First-principles data

We ran r2SCAN+rVV10 on Cs2AgLaI6 in P-3m1 and found that its in-plane (ab) electron effective mass is 0.58 m₀ and its c-axis electron effective mass is 9.1 m₀. We ran r2SCAN meta-GGA on InGa3Bi in C2/m and found that its plasma frequency ωp is 5.51 eV, its √⟨v_F²⟩ is 8.79 ×10⁵ m/s, its figure of merit ρ0λ is 15.3 ×10⁻¹⁶ Ω m², its ħω_p,min is 4.31 eV, its maximum plasma frequency is 6.56 eV and its ρ0λ along the best axis is 11.3 ×10⁻¹⁶ Ω m². We ran r2SCAN+rVV10 on NaRuCl6 in R-3m, #166 and found that its computed band gap is 0.9 eV. When rhombohedral LiTi2(PO4)3 is calculated with r2SCAN meta-GGA, the mean Bader atomic volume of lithium is 3.7 Å^3, the mean Bader atomic volume of titanium is 6.7 Å^3, the mean Bader atomic volume of phosphorus is 2.8 Å^3 and the mean Bader atomic volume of oxygen is 15.9 Å^3. We ran r2SCAN meta-GGA on KMoO2F3 in Imma and found that its E above hull is 0.0 meV/atom, its atomisation energy per atom is 4.78 eV atom⁻¹ and its density ρ is 3.33 g/cm^3. When C7H7IO in Pca21 is calculated with r2SCAN+rVV10, the absolute value of the nuclear quadrupole coupling constant of iodine is 1812 MHz and the highest nuclear quadrupole resonance frequency of iodine is 543 MHz. We ran r2SCAN meta-GGA on Mg2Pt3As in R-3m (remark: metallic, and in good metals electrons carry most of the heat) and found that its ratio of bulk to shear moduli (K/G) is 2.55, its longitudinal wave velocity is 4.46 km s⁻¹, its transverse speed of sound is 2.26 km s⁻¹, its Debye-averaged speed of sound is 2.54 km s⁻¹, its characteristic Debye temperature Θ is 295 K and its glass limit of κ_lat is 0.76 W m⁻¹ K⁻¹. We ran r2SCAN shifted to the HSE06 gap on tetragonal scheelite BiVO4 and found that its long-wavelength index of refraction is 2.47, its electronic dielectric constant is 6.11, its refractive index at a wavelength of 589 nm is 2.61, its long-wavelength birefringence is 0.155, its birefringence at a wavelength of 589 nm is 0.210 and its νd is 13. As measured, BiVO4 (phase not stated) has a refractive index of 2.45 (single crystal, at 670 nm, mean refractive index). When RbDy(CO3)2 in C2/c, #15 is calculated with r2SCAN meta-GGA, the energy spacing of the two uppermost valence bands is 0.22 eV. When Fe2Rh5Pd in I4/mmm, #139 is calculated with r2SCAN meta-GGA, the μ_Fe is 3.40 μ_B and the μ_Pd is 0.17 μ_B. We ran r2SCAN+rVV10 on Y4Sb3 in I-43d, #220 and found that its Vzz(Y) is 0.06 ×10²¹ V/m², its asymmetry parameter of the electric field gradient at Y is 0.00, its Vzz(Sb) is 7.80 ×10²¹ V/m², its asymmetry parameter of the electric field gradient at Sb is 0.00, its absolute value of the nuclear quadrupole coupling constant of antimony is 102 MHz and its highest nuclear quadrupole resonance frequency of antimony is 30.7 MHz. When YCu3(OH)6Cl3 in P-3m1 is calculated with r2SCAN+U, the Vzz(Y) is 8.61 ×10²¹ V/m², the asymmetry parameter of the electric field gradient at Y is 0.00, the Vzz(Cu) is -15.1 ×10²¹ V/m², the asymmetry parameter of the electric field gradient at Cu is 0.02, the absolute value of the nuclear quadrupole coupling constant of copper is 80.1 MHz and the highest nuclear quadrupole resonance frequency of copper is 40.1 MHz. We ran r2SCAN meta-GGA on Hf3TiZn8 in P3m1, #156 and found that its Vzz(Ti) is -0.40 ×10²¹ V/m², its asymmetry parameter of the electric field gradient at Ti is 0.00, its absolute value of the nuclear quadrupole coupling constant of titanium is 2.41 MHz and its highest nuclear quadrupole resonance frequency of titanium is 0.516 MHz. When Pb2Cd(BO3)2 in C2/m is calculated with r2SCAN meta-GGA, the absolute value of the nuclear quadrupole coupling constant of boron is 2.58 MHz and the highest nuclear quadrupole resonance frequency of boron is 1.29 MHz. When Ba3InRuIrO9 in P63mc, #186 is calculated with r2SCAN meta-GGA, the computed band gap is 0.4 eV. We ran r2SCAN meta-GGA on PdCu6 in R-3m, #166 and found that its interband ε2 averaged over 800–2500 nm is 20.